Q: What does r²SCAN give for a (103)-oriented surface of Fe-Pt compound Fe₂Pt [I4/mmm]?
A: The work function is 4.8 eV.

Q: What does r²SCAN give for Hf₃GeSi₂O₁₂ [C2/c]?
A: The net magnetization is 0.0 μB/atom.

Task: estimate the r²SCAN result for a dilute P solute in Mo2C [Pbcn].
Answer: heat of solution of phosphorus on the molybdenum sublattice 2.94 eV, heat of solution of phosphorus on the molybdenum sublattice at the solubility limit 4.28 eV and change in supercell volume on replacing one molybdenum atom with phosphorus 1.8 Å^3

Q: What does GGA-PBEsol give for the Li-Pt-Al compound Li₂PtAl₂ [R3̄m]?
A: The compression modulus is 87 GPa.

Task: estimate the r²SCAN result for KSn₂I₄Br [P2₁/c].
Answer: mass per unit volume 4.47 g/cm3, E_hull (compound itself excluded from the hull) 24 meV per atom and cohesive energy per atom 2.59 eV per atom

Q: What does r²SCAN+rVV10 give for a (011)-oriented surface of PaOI₃ [Cmcm]?
A: The surface energy γ is 0.2 J m-2.

Q: What does r²SCAN give for the scandium vanadium oxide ScV₂O₄ [P3₁] (remark: the magnetic order is undecided)?
A: The maximum local magnetic moment is 2.04 μB, the volume magnetization μ0M is 0.15 T and the FM stabilisation energy against the most favourable competing order is -125 meV per magnetic atom.

Q: What does r²SCAN give for vigezzite (CaNb₂O₆)?
A: The energy gain upon hole self-trapping is 0.82 eV and the self-trapped hole level depth is 2.07 eV.

Q: What does r²SCAN give for spinel CdGa₂O₄ [Fd3̄m]?
A: The compression modulus is 182 GPa.

Task: estimate the r²SCAN result for a (115)-oriented surface of Pt-Cu-Zn compound Pt₇Cu₂Zn₁₁ [P4/mmm] (slab: large).
Answer: hydrogen adsorption energy calculated with the r²SCAN functional -0.47 eV, ΔE_CH₃* (r2SCAN) 0.62 eV and r²SCAN adsorption energy difference ΔE_H − ΔE_CH₃ -1.08 eV

Q: What does r²SCAN give for a (101̄4)-oriented surface of LiNbO3-type MgTiO₃ (remark: may be polar)?
A: The surface energy γ is 2.6 J m-2.

Q: What does r²SCAN give for the hafnium zirconium lead carbide Hf₂Zr₂Pb₂C₃ [P3̄m1]?
A: The net magnetization is 0.0 μB/atom.